When monoclinic Rh₂CrTe₄ (space group C2/m, no. 12) is calculated with HSE12s, the magnetic moment is 0.59 μB per atom.
We ran EAM (force field) on monoclinic Ag₁₀AuPt (space group Cm, no. 8) and found that its volume is 16.8 Å³ per atom.
We ran vdW-DF on KH2PO3S (space group Cm) (remark: doubtful) and found that its hole mass (harmonic mean over directions) is 8.422 m_e.
When orthorhombic BiCuTe₃ (space group Cmc2₁, no. 36) is calculated with MACE-MPA-0 (machine-learned potential), the volume is 32.9 Å³ per atom.
We ran HSE06 on La4SnAsTe2 (space group P2/m) (on the lattice of La4GeAsTe2) and found that its density of states within about 0.2 eV of the Fermi level is 0.287 states/eV per atom.
We ran HSE06 on cubic LiNiMg₂ (space group Fm-3m, no. 225) and found that its density of states within about 0.2 eV of the Fermi level is 0.383 states/eV per atom, its mean Fermi velocity is 8.432 10⁵ m/s, its shear modulus (Hill average) is 29.23 GPa, its Young's modulus (Hill average) is 74.53 GPa, its elastic constant C11 is 80.46 GPa and its elastic constant C12 is 42.56 GPa.
When tetragonal IrErSi₃ (space group I4mm, no. 107) (uniaxially strained by -1.6% along [001]) is calculated with PBEsol, the mean transverse strain is 0.607 %.
We ran MS-PBEl on hexagonal CaAs (space group P6₃/mmc, no. 194) (initial structure: NiAs type) and found that its density of states within about 0.2 eV of the Fermi level is 0.755 states/eV per atom, its mean Fermi velocity is 4.752 10⁵ m/s and its energy relative to the P-62m structure is 343.4 meV/atom.